First-principles data

When monoclinic Rb$_{3}$ScTe$_{3}$ (space group No. 12) (temperature: 300) is calculated with HSE06 hybrid DFT, the lattice thermal conductivity in its best direction at 300 K by the Boltzmann equation in HSE06 is 0.39 W/(m K), the mean lattice thermal conductivity with one isotope of each element at 300 K by the Boltzmann equation in HSE06 is 0.31 W/(m K), the share of the heat-carrying phonons' scattering that is by four-phonon collisions at 300 K by the Boltzmann equation in HSE06 is 20.1 %, the free path beyond which half of the heat is carried at 300 K by the Boltzmann equation in HSE06 is 11.9 nm, the lattice thermal conductivity along a at 300 K by the Boltzmann equation in HSE06 is 0.38 W/(m K) and the lattice thermal conductivity along b at 300 K by the Boltzmann equation in HSE06 is 0.27 W/(m K).
When BeAl4S7 (space group C2/m) is calculated with HSE06 hybrid DFT, the lattice thermal conductivity in its best direction at 300 K by the Boltzmann equation in HSE06 is 4.69 W/(m K).
When monoclinic nickel bromate (Ni(BrO$_{3}$)$_{2}$) (space group No. 4) (temperature: 300) is calculated with HSE06 hybrid DFT (remark: without scattering by spins), the lattice thermal conductivity in its best direction at 300 K by the Boltzmann equation in HSE06 is 1.20 W/(m K), the mean lattice thermal conductivity with one isotope of each element at 300 K by the Boltzmann equation in HSE06 is 0.96 W/(m K), the lattice thermal conductivity along a at 300 K by the Boltzmann equation in HSE06 is 1.11 W/(m K), the lattice thermal conductivity along b at 300 K by the Boltzmann equation in HSE06 is 0.58 W/(m K) and the lattice thermal conductivity along c at 300 K by the Boltzmann equation in HSE06 is 1.19 W/(m K).
We ran HSE06 hybrid DFT on hexagonal LiIrMo$_{3}$O$_{8}$ (space group No. 186) (temperature: 300) and found that its lattice thermal conductivity in its best direction at 300 K by the Boltzmann equation in HSE06 is 31.52 W/(m K), its mean lattice thermal conductivity with one isotope of each element at 300 K by the Boltzmann equation in HSE06 is 29.90 W/(m K), its share of the heat-carrying phonons' scattering that is by four-phonon collisions at 300 K by the Boltzmann equation in HSE06 is 1.4 %, its free path beyond which half of the heat is carried at 300 K by the Boltzmann equation in HSE06 is 158.0 nm, its lattice thermal conductivity along a at 300 K by the Boltzmann equation in HSE06 is 31.52 W/(m K) and its lattice thermal conductivity along b at 300 K by the Boltzmann equation in HSE06 is 31.52 W/(m K).
We ran HSE06 hybrid DFT on zinc-blende gallium phosphide (temperature: 300) and found that its lattice thermal conductivity in its best direction at 300 K by the Boltzmann equation in HSE06 is 106.84 W/(m K), its mean lattice thermal conductivity with one isotope of each element at 300 K by the Boltzmann equation in HSE06 is 118.83 W/(m K), its share of the heat-carrying phonons' scattering that is by four-phonon collisions at 300 K by the Boltzmann equation in HSE06 is 15.1 %, its free path beyond which half of the heat is carried at 300 K by the Boltzmann equation in HSE06 is 798.2 nm, its lattice thermal conductivity along a at 300 K by the Boltzmann equation in HSE06 is 106.84 W/(m K) and its lattice thermal conductivity along b at 300 K by the Boltzmann equation in HSE06 is 106.84 W/(m K). Experiment gives GaP (F-43m) a thermal conductivity of 75.2 W/(m K) (cubic, 298 K).
When gamma-lithium metaborate (temperature: 300) is calculated with HSE06 hybrid DFT, the lattice thermal conductivity in its best direction at 300 K by the Boltzmann equation in HSE06 is 38.33 W/(m K), the mean lattice thermal conductivity with one isotope of each element at 300 K by the Boltzmann equation in HSE06 is 38.08 W/(m K), the share of the heat-carrying phonons' scattering that is by four-phonon collisions at 300 K by the Boltzmann equation in HSE06 is 3.9 %, the free path beyond which half of the heat is carried at 300 K by the Boltzmann equation in HSE06 is 73.6 nm, the lattice thermal conductivity along a at 300 K by the Boltzmann equation in HSE06 is 35.98 W/(m K) and the lattice thermal conductivity along b at 300 K by the Boltzmann equation in HSE06 is 35.98 W/(m K).
When orthorhombic disilicon dinitride oxide (Si$_{2}$ON$_{2}$) (space group No. 60) (temperature: 300) is calculated with HSE06 hybrid DFT, the lattice thermal conductivity in its best direction at 300 K by the Boltzmann equation in HSE06 is 79.27 W/(m K), the mean lattice thermal conductivity with one isotope of each element at 300 K by the Boltzmann equation in HSE06 is 70.14 W/(m K), the share of the heat-carrying phonons' scattering that is by four-phonon collisions at 300 K by the Boltzmann equation in HSE06 is 7.0 %, the free path beyond which half of the heat is carried at 300 K by the Boltzmann equation in HSE06 is 218.8 nm, the lattice thermal conductivity along a at 300 K by the Boltzmann equation in HSE06 is 53.49 W/(m K) and the lattice thermal conductivity along b at 300 K by the Boltzmann equation in HSE06 is 74.02 W/(m K).
When VCrRbO3F3 (space group P2_1/m) (temperature: 300) is calculated with HSE06 hybrid DFT (remark: without scattering by spins), the lattice thermal conductivity in its best direction at 300 K by the Boltzmann equation in HSE06 is 1.50 W/(m K), the mean lattice thermal conductivity with one isotope of each element at 300 K by the Boltzmann equation in HSE06 is 1.17 W/(m K), the lattice thermal conductivity along a at 300 K by the Boltzmann equation in HSE06 is 1.08 W/(m K), the lattice thermal conductivity along b at 300 K by the Boltzmann equation in HSE06 is 1.50 W/(m K) and the lattice thermal conductivity along c at 300 K by the Boltzmann equation in HSE06 is 0.92 W/(m K).
We ran HSE06 hybrid DFT on orthorhombic Th(CN$_{2}$)$_{2}$ (space group No. 70) (temperature: 300) and found that its lattice thermal conductivity in its best direction at 300 K by the Boltzmann equation in HSE06 is 8.64 W/(m K), its mean lattice thermal conductivity with one isotope of each element at 300 K by the Boltzmann equation in HSE06 is 7.82 W/(m K), its share of the heat-carrying phonons' scattering that is by four-phonon collisions at 300 K by the Boltzmann equation in HSE06 is 12.5 %, its free path beyond which half of the heat is carried at 300 K by the Boltzmann equation in HSE06 is 37.4 nm, its lattice thermal conductivity along a at 300 K by the Boltzmann equation in HSE06 is 6.38 W/(m K) and its lattice thermal conductivity along b at 300 K by the Boltzmann equation in HSE06 is 8.64 W/(m K).
When cubic Zn$_{4}$OS$_{3}$ (space group No. 215) is calculated with HSE06 hybrid DFT, the lattice thermal conductivity in its best direction at 300 K by the Boltzmann equation in HSE06 is 21.01 W/(m K).
When ScGaTeO6 (space group P42nm) (temperature: 300) is calculated with HSE06 hybrid DFT, the lattice thermal conductivity in its best direction at 300 K by the Boltzmann equation in HSE06 is 14.91 W/(m K), the mean lattice thermal conductivity with one isotope of each element at 300 K by the Boltzmann equation in HSE06 is 14.41 W/(m K), the share of the heat-carrying phonons' scattering that is by four-phonon collisions at 300 K by the Boltzmann equation in HSE06 is 3.3 %, the free path beyond which half of the heat is carried at 300 K by the Boltzmann equation in HSE06 is 57.0 nm, the lattice thermal conductivity along a at 300 K by the Boltzmann equation in HSE06 is 13.88 W/(m K) and the lattice thermal conductivity along b at 300 K by the Boltzmann equation in HSE06 is 13.88 W/(m K).
We ran HSE06 hybrid DFT on Rh2WO6 (space group P42/mnm) (temperature: 300) and found that its lattice thermal conductivity in its best direction at 300 K by the Boltzmann equation in HSE06 is 22.81 W/(m K), its mean lattice thermal conductivity with one isotope of each element at 300 K by the Boltzmann equation in HSE06 is 20.86 W/(m K), its share of the heat-carrying phonons' scattering that is by four-phonon collisions at 300 K by the Boltzmann equation in HSE06 is 4.0 %, its free path beyond which half of the heat is carried at 300 K by the Boltzmann equation in HSE06 is 74.6 nm, its lattice thermal conductivity along a at 300 K by the Boltzmann equation in HSE06 is 22.81 W/(m K) and its lattice thermal conductivity along b at 300 K by the Boltzmann equation in HSE06 is 22.81 W/(m K).
We ran HSE06 hybrid DFT on TiGeO4 (space group Cmmm) (temperature: 300) and found that its lattice thermal conductivity in its best direction at 300 K by the Boltzmann equation in HSE06 is 27.27 W/(m K), its mean lattice thermal conductivity with one isotope of each element at 300 K by the Boltzmann equation in HSE06 is 19.09 W/(m K), its share of the heat-carrying phonons' scattering that is by four-phonon collisions at 300 K by the Boltzmann equation in HSE06 is 6.7 %, its free path beyond which half of the heat is carried at 300 K by the Boltzmann equation in HSE06 is 25.0 nm, its lattice thermal conductivity along a at 300 K by the Boltzmann equation in HSE06 is 15.71 W/(m K) and its lattice thermal conductivity along b at 300 K by the Boltzmann equation in HSE06 is 13.41 W/(m K).
We ran HSE06 hybrid DFT on orthorhombic Na$_{2}$Cd$_{3}$SnO$_{6}$ (space group No. 70) (temperature: 300) and found that its lattice thermal conductivity in its best direction at 300 K by the Boltzmann equation in HSE06 is 2.08 W/(m K), its mean lattice thermal conductivity with one isotope of each element at 300 K by the Boltzmann equation in HSE06 is 1.81 W/(m K), its share of the heat-carrying phonons' scattering that is by four-phonon collisions at 300 K by the Boltzmann equation in HSE06 is 20.7 %, its free path beyond which half of the heat is carried at 300 K by the Boltzmann equation in HSE06 is 6.6 nm, its lattice thermal conductivity along a at 300 K by the Boltzmann equation in HSE06 is 2.08 W/(m K) and its lattice thermal conductivity along b at 300 K by the Boltzmann equation in HSE06 is 1.86 W/(m K).
We ran HSE06 hybrid DFT on orthorhombic magnesium ditelluride (MgTe$_{2}$) (space group No. 58) (temperature: 300) and found that its lattice thermal conductivity in its best direction at 300 K by the Boltzmann equation in HSE06 is 5.02 W/(m K), its mean lattice thermal conductivity with one isotope of each element at 300 K by the Boltzmann equation in HSE06 is 3.85 W/(m K), its share of the heat-carrying phonons' scattering that is by four-phonon collisions at 300 K by the Boltzmann equation in HSE06 is 15.6 %, its free path beyond which half of the heat is carried at 300 K by the Boltzmann equation in HSE06 is 21.2 nm, its lattice thermal conductivity along a at 300 K by the Boltzmann equation in HSE06 is 3.23 W/(m K) and its lattice thermal conductivity along b at 300 K by the Boltzmann equation in HSE06 is 2.91 W/(m K).
We ran HSE06 hybrid DFT on trigonal CaSi$_{2}$B$_{2}$O$_{8}$ (space group No. 147) (temperature: 300) and found that its lattice thermal conductivity in its best direction at 300 K by the Boltzmann equation in HSE06 is 15.75 W/(m K), its mean lattice thermal conductivity with one isotope of each element at 300 K by the Boltzmann equation in HSE06 is 13.36 W/(m K), its share of the heat-carrying phonons' scattering that is by four-phonon collisions at 300 K by the Boltzmann equation in HSE06 is 6.1 %, its free path beyond which half of the heat is carried at 300 K by the Boltzmann equation in HSE06 is 29.4 nm, its lattice thermal conductivity along a at 300 K by the Boltzmann equation in HSE06 is 15.75 W/(m K) and its lattice thermal conductivity along b at 300 K by the Boltzmann equation in HSE06 is 15.75 W/(m K).
We ran HSE06 hybrid DFT on tetragonal SrCu$_{2}$O$_{2}$ (space group No. 141) (temperature: 300) and found that its lattice thermal conductivity in its best direction at 300 K by the Boltzmann equation in HSE06 is 2.55 W/(m K), its mean lattice thermal conductivity with one isotope of each element at 300 K by the Boltzmann equation in HSE06 is 2.39 W/(m K), its share of the heat-carrying phonons' scattering that is by four-phonon collisions at 300 K by the Boltzmann equation in HSE06 is 19.7 %, its free path beyond which half of the heat is carried at 300 K by the Boltzmann equation in HSE06 is 11.1 nm, its lattice thermal conductivity along a at 300 K by the Boltzmann equation in HSE06 is 2.30 W/(m K) and its lattice thermal conductivity along b at 300 K by the Boltzmann equation in HSE06 is 2.30 W/(m K).
When 4H-SiC (space group P63mc) (temperature: 300) is calculated with HSE06 hybrid DFT, the lattice thermal conductivity in its best direction at 300 K by the Boltzmann equation in HSE06 is 468.62 W/(m K), the mean lattice thermal conductivity with one isotope of each element at 300 K by the Boltzmann equation in HSE06 is 495.67 W/(m K), the share of the heat-carrying phonons' scattering that is by four-phonon collisions at 300 K by the Boltzmann equation in HSE06 is 1.1 %, the free path beyond which half of the heat is carried at 300 K by the Boltzmann equation in HSE06 is 821.9 nm, the lattice thermal conductivity along a at 300 K by the Boltzmann equation in HSE06 is 468.62 W/(m K) and the lattice thermal conductivity along b at 300 K by the Boltzmann equation in HSE06 is 468.62 W/(m K). In the lab, it shows a thermal conductivity of 480 W/(m K) (4H, single crystal, 5e+15 carriers per cm³, in the basal plane, 298 K, n-type, steady-state temperature difference).
When PtSnS (space group Pca21) (temperature: 300) is calculated with HSE06 hybrid DFT, the lattice thermal conductivity in its best direction at 300 K by the Boltzmann equation in HSE06 is 19.06 W/(m K), the mean lattice thermal conductivity with one isotope of each element at 300 K by the Boltzmann equation in HSE06 is 17.77 W/(m K), the share of the heat-carrying phonons' scattering that is by four-phonon collisions at 300 K by the Boltzmann equation in HSE06 is 4.7 %, the free path beyond which half of the heat is carried at 300 K by the Boltzmann equation in HSE06 is 141.7 nm, the lattice thermal conductivity along a at 300 K by the Boltzmann equation in HSE06 is 16.92 W/(m K) and the lattice thermal conductivity along b at 300 K by the Boltzmann equation in HSE06 is 14.83 W/(m K).
When AgBe3AlO5 (space group No. 160) (temperature: 300) is calculated with HSE06 hybrid DFT, the lattice thermal conductivity in its best direction at 300 K by the Boltzmann equation in HSE06 is 88.91 W/(m K), the mean lattice thermal conductivity with one isotope of each element at 300 K by the Boltzmann equation in HSE06 is 65.50 W/(m K), the share of the heat-carrying phonons' scattering that is by four-phonon collisions at 300 K by the Boltzmann equation in HSE06 is 5.0 %, the free path beyond which half of the heat is carried at 300 K by the Boltzmann equation in HSE06 is 39.9 nm, the lattice thermal conductivity along a at 300 K by the Boltzmann equation in HSE06 is 88.91 W/(m K) and the lattice thermal conductivity along b at 300 K by the Boltzmann equation in HSE06 is 88.91 W/(m K).
When tetragonal MgNiO$_{2}$ (space group No. 123) (temperature: 300) is calculated with HSE06 hybrid DFT (remark: without scattering by spins), the lattice thermal conductivity in its best direction at 300 K by the Boltzmann equation in HSE06 is 44.41 W/(m K), the mean lattice thermal conductivity with one isotope of each element at 300 K by the Boltzmann equation in HSE06 is 45.53 W/(m K), the lattice thermal conductivity along a at 300 K by the Boltzmann equation in HSE06 is 44.41 W/(m K), the lattice thermal conductivity along b at 300 K by the Boltzmann equation in HSE06 is 44.41 W/(m K) and the lattice thermal conductivity along c at 300 K by the Boltzmann equation in HSE06 is 40.93 W/(m K).
When zinc-blende mercury telluride (temperature: 300) is calculated with HSE06 hybrid DFT (remark: without scattering by electrons), the lattice thermal conductivity in its best direction at 300 K by the Boltzmann equation in HSE06 is 2.45 W/(m K), the mean lattice thermal conductivity with one isotope of each element at 300 K by the Boltzmann equation in HSE06 is 2.46 W/(m K), the lattice thermal conductivity along a at 300 K by the Boltzmann equation in HSE06 is 2.45 W/(m K), the lattice thermal conductivity along b at 300 K by the Boltzmann equation in HSE06 is 2.45 W/(m K) and the lattice thermal conductivity along c at 300 K by the Boltzmann equation in HSE06 is 2.45 W/(m K). Experimentally, it has a thermal conductivity of 0.02 W/(cm K) and a thermal conductivity of 2 W/(m K) (sphalerite, 300 K).
When tetragonal lanthanum vanadate (space group No. 141) is calculated with HSE06 hybrid DFT, the lattice thermal conductivity in its best direction at 300 K by the Boltzmann equation in HSE06 is 10.13 W/(m K).
We ran HSE06 hybrid DFT on rhombohedral CaHf$_{5}$TiTaCo$_{7}$Sb$_{7}$As (space group No. 160) (temperature: 300) (remark: k-mesh untested) and found that its lattice thermal conductivity in its best direction at 300 K by the Boltzmann equation in HSE06 is 10.28 W/(m K), its mean lattice thermal conductivity with one isotope of each element at 300 K by the Boltzmann equation in HSE06 is 7.84 W/(m K), its lattice thermal conductivity along a at 300 K by the Boltzmann equation in HSE06 is 10.28 W/(m K), its lattice thermal conductivity along b at 300 K by the Boltzmann equation in HSE06 is 10.28 W/(m K) and its lattice thermal conductivity along c at 300 K by the Boltzmann equation in HSE06 is 2.81 W/(m K).
When orthorhombic barium tetratitanate (BaTi$_{4}$O$_{9}$) (space group No. 59) is calculated with HSE06 hybrid DFT, the lattice thermal conductivity in its best direction at 300 K by the Boltzmann equation in HSE06 is 3.31 W/(m K).
When monoclinic BeGe$_{4}$O$_{9}$ (space group No. 11) (temperature: 300) is calculated with HSE06 hybrid DFT, the lattice thermal conductivity in its best direction at 300 K by the Boltzmann equation in HSE06 is 41.93 W/(m K), the mean lattice thermal conductivity with one isotope of each element at 300 K by the Boltzmann equation in HSE06 is 27.71 W/(m K), the share of the heat-carrying phonons' scattering that is by four-phonon collisions at 300 K by the Boltzmann equation in HSE06 is 2.4 %, the free path beyond which half of the heat is carried at 300 K by the Boltzmann equation in HSE06 is 85.4 nm, the lattice thermal conductivity along a at 300 K by the Boltzmann equation in HSE06 is 14.76 W/(m K) and the lattice thermal conductivity along b at 300 K by the Boltzmann equation in HSE06 is 41.93 W/(m K).
We ran HSE06 hybrid DFT on orthorhombic NbSbO$_{5}$ (space group No. 74) (temperature: 300) and found that its lattice thermal conductivity in its best direction at 300 K by the Boltzmann equation in HSE06 is 28.20 W/(m K), its mean lattice thermal conductivity with one isotope of each element at 300 K by the Boltzmann equation in HSE06 is 16.67 W/(m K), its share of the heat-carrying phonons' scattering that is by four-phonon collisions at 300 K by the Boltzmann equation in HSE06 is 8.0 %, its free path beyond which half of the heat is carried at 300 K by the Boltzmann equation in HSE06 is 33.5 nm, its lattice thermal conductivity along a at 300 K by the Boltzmann equation in HSE06 is 13.88 W/(m K) and its lattice thermal conductivity along b at 300 K by the Boltzmann equation in HSE06 is 28.20 W/(m K).
When tetragonal Ag$_{2}$CuSbS$_{4}$ (space group No. 121) (temperature: 300) is calculated with HSE06 hybrid DFT, the lattice thermal conductivity in its best direction at 300 K by the Boltzmann equation in HSE06 is 1.12 W/(m K), the mean lattice thermal conductivity with one isotope of each element at 300 K by the Boltzmann equation in HSE06 is 1.07 W/(m K), the share of the heat-carrying phonons' scattering that is by four-phonon collisions at 300 K by the Boltzmann equation in HSE06 is 32.0 %, the free path beyond which half of the heat is carried at 300 K by the Boltzmann equation in HSE06 is 24.4 nm, the lattice thermal conductivity along a at 300 K by the Boltzmann equation in HSE06 is 1.12 W/(m K) and the lattice thermal conductivity along b at 300 K by the Boltzmann equation in HSE06 is 1.12 W/(m K).
We ran HSE06 hybrid DFT on rhombohedral CsPaO$_{3}$ (space group No. 148) (temperature: 300) and found that its lattice thermal conductivity in its best direction at 300 K by the Boltzmann equation in HSE06 is 2.87 W/(m K), its mean lattice thermal conductivity with one isotope of each element at 300 K by the Boltzmann equation in HSE06 is 2.20 W/(m K), its share of the heat-carrying phonons' scattering that is by four-phonon collisions at 300 K by the Boltzmann equation in HSE06 is 10.7 %, its free path beyond which half of the heat is carried at 300 K by the Boltzmann equation in HSE06 is 10.4 nm, its lattice thermal conductivity along a at 300 K by the Boltzmann equation in HSE06 is 2.87 W/(m K) and its lattice thermal conductivity along b at 300 K by the Boltzmann equation in HSE06 is 2.87 W/(m K).
When rhombohedral boron subarsenide (B$_{6}$As) (space group No. 166) is calculated with HSE06 hybrid DFT, the lattice thermal conductivity in its best direction at 300 K by the Boltzmann equation in HSE06 is 163.52 W/(m K).
When monoclinic TlBaLaSc$_{2}$Se$_{2}$S$_{4}$ (space group No. 9) (temperature: 300) is calculated with HSE06 hybrid DFT, the lattice thermal conductivity in its best direction at 300 K by the Boltzmann equation in HSE06 is 0.88 W/(m K), the mean lattice thermal conductivity with one isotope of each element at 300 K by the Boltzmann equation in HSE06 is 0.64 W/(m K), the share of the heat-carrying phonons' scattering that is by four-phonon collisions at 300 K by the Boltzmann equation in HSE06 is 12.0 %, the free path beyond which half of the heat is carried at 300 K by the Boltzmann equation in HSE06 is 13.3 nm, the lattice thermal conductivity along a at 300 K by the Boltzmann equation in HSE06 is 0.73 W/(m K) and the lattice thermal conductivity along b at 300 K by the Boltzmann equation in HSE06 is 0.44 W/(m K).
We ran HSE06 hybrid DFT on orthorhombic YCo$_{3}$O$_{6}$ (space group No. 63) (temperature: 300) and found that its lattice thermal conductivity in its best direction at 300 K by the Boltzmann equation in HSE06 is 55.63 W/(m K), its mean lattice thermal conductivity with one isotope of each element at 300 K by the Boltzmann equation in HSE06 is 41.09 W/(m K), its share of the heat-carrying phonons' scattering that is by four-phonon collisions at 300 K by the Boltzmann equation in HSE06 is 2.7 %, its free path beyond which half of the heat is carried at 300 K by the Boltzmann equation in HSE06 is 54.3 nm, its lattice thermal conductivity along a at 300 K by the Boltzmann equation in HSE06 is 48.08 W/(m K) and its lattice thermal conductivity along b at 300 K by the Boltzmann equation in HSE06 is 55.63 W/(m K).